DFT results

## Ni₄InGe₃ (space group Im3̄m)
mBEEF results
mean density of states in a window of roughly ±0.2 eV centred on E_F: 0.442 states/eV per atom

## Nb₄Rh (space group I4/m)
SOGGA11 results
mean density of states in a window of roughly ±0.2 eV centred on E_F: 0.745 states/eV per atom

## InGa₃PSb₃ (space group P3m1), constrained to the InGa₃PAs₃ lattice
DFT-LDA results
mean density of states in a window of roughly ±0.2 eV centred on E_F: 0.132 states/eV per atom

## Sr₂IrPtN₂ (space group Pmmm)
DFT-LDA results
mean density of states in a window of roughly ±0.2 eV centred on E_F: 0.282 states/eV per atom

## CoNi₇ (space group Fm3̄m), constrained to the CoIr₇ lattice
TM results
mean density of states in a window of roughly ±0.2 eV centred on E_F: 1.778 states/eV per atom
spin polarisation in the vicinity of the Fermi level: -80.96 %
max. atomic spin moment m_s: 2.028 μB

## VWB₄ (space group Immm)
DFT (PBEsol) results
mean density of states in a window of roughly ±0.2 eV centred on E_F: 0.454 states/eV per atom
VRH shear modulus G: 201.3 GPa
E_Hill: 499.9 GPa
Hill-averaged Poisson ratio: 0.242
longitudinal sound speed in the polycrystalline material: 7.938 km/s
transverse wave speed c_T in a polycrystalline solid: 4.632 km/s

## C40 TiSi2 (space group P6222)
rMS-RPBEl results
mean density of states in a window of roughly ±0.2 eV centred on E_F: 0.399 states/eV per atom

## ScPdPtZn (space group F-43m)
MS1 results
mean density of states in a window of roughly ±0.2 eV centred on E_F: 0.468 states/eV per atom
avg. Fermi velocity v_F: 6.526 10⁵ m/s

## SrAg₅ (space group F4̄3m), constrained to the CaAg₅ lattice
MN15-L results
mean density of states in a window of roughly ±0.2 eV centred on E_F: 0.508 states/eV per atom

## HfZrTiTe₆ (space group P3m1)
rVV10 results
mean density of states in a window of roughly ±0.2 eV centred on E_F: 0.414 states/eV per atom
VRH shear modulus G: 19.46 GPa
E_Hill: 48.30 GPa
C11: 71.53 GPa
C12: 16.64 GPa
C13: 16.31 GPa

## ZrAuGa (space group C2/m)
r2SCAN meta-GGA results
mean density of states in a window of roughly ±0.2 eV centred on E_F: 0.662 states/eV per atom
isotropically averaged Drude plasma energy: 4.176 eV
directionally averaged resistivity–mean free path product: 12.81 10⁻¹⁶ Ω m²

## MgW4AlC2 (space group P-6m2)
r2SCAN+SOC results
mean density of states in a window of roughly ±0.2 eV centred on E_F: 0.496 states/eV per atom

## La₃As₂Se (space group Immm), constrained to the La₃As₂S lattice
LAK results
mean density of states in a window of roughly ±0.2 eV centred on E_F: 0.287 states/eV per atom

## D019 WCo₃ (space group P6₃/mmc), [0001] axis strained uniaxially by -1%
WC results
mean density of states in a window of roughly ±0.2 eV centred on E_F: 0.726 states/eV per atom
spin polarisation in the vicinity of the Fermi level: -4.84 %
max. atomic spin moment m_s: 0.344 μB

## TaNbPdNi (space group P4mm)
DFT-LDA results
mean density of states in a window of roughly ±0.2 eV centred on E_F: 0.654 states/eV per atom
avg. Fermi velocity v_F: 3.725 10⁵ m/s

## ZrWS₃Te (space group P3m1)
vdW-DF2 results
mean density of states in a window of roughly ±0.2 eV centred on E_F: 0.482 states/eV per atom
VRH shear modulus G: 14.05 GPa
E_Hill: 36.43 GPa
C11: 85.44 GPa
C12: 23.32 GPa
C13: 11.87 GPa